Calculated properties

Calculations on CoNi4Al5 (P4/mmm) (+0.5% uniaxial strain along [100]) with PBE yield a calculated band gap of 0.00 eV. Calculations on WReS3Se (P3m1) with PBE+D3(BJ) yield a formation energy of -0.59 eV/atom.